Simulation summary

At the DFT (r2SCAN) level, the Cu–Zr complex (Cu_i–Zr_Si) in quartz (SiO2) (P3221) (in its lowest form at each charge) (remark: the supercell may bias an open shell's anisotropy; not checked against measurements) shows a dΔE_f/dε for (001) in-plane biaxial strain (positive in tension), q = +2, ε_F = 0 at the VBM of -95 meV/%, a strain derivative of the defect formation energy for uniaxial stress along [100] (tensile strain positive), charge state +2, E_F at the VBM, minimum over defect orientations of -142 meV/% and a max ∂E_form/∂ε for [100] uniaxial stress, tension positive, maximum taken over orientations, charge state q = +2, ε_F = VBM of 38 meV/%.

According to r2SCAN+rVV10//rev-vdW-DF2, Rh(cyclo[CCHCHCHCH])(cod) adsorbed on Rh(100) (cod: 1,5-cyclooctadiene) (remark: the same calculation in rev-vdW-DF2 missed its lab check; an adsorbate's ring lies on the surface, and has nearly left its metal) has a formation energy referenced to solid Rh and gas-phase CH4 and H2 of 11.33 eV.

According to TASK, an arsenic dangling bond with two Ga neighbours and one Al neighbour plus an added H atom, near an Al2O3/GaAs(001) (As-terminated) interface (1.0 Å into the GaAs from interface 2, the lower As-terminated (001) face of GaAs against Al2O3) (remark: one site in one model; one charge is only metastable; a lower structure may be missing; the same calculation in HSE06 missed its lab check) has an E(+2/0) − E_V, with E_V of GaAs of -0.10 eV.

According to HSE06 on r2SCAN geometries, an O atom (bonded to 2 In and 2 Zn at 1.93 to 2.28 Å) in amorphous In-Ga-Zn oxide (In:Ga:Zn = 5:1:3) (defect-free, quenched sample 5) (remark: such values missed their lab check; a learned potential made the glass) has a nuclear quadrupole coupling constant C_Q of ¹⁷O of 4.34 MHz.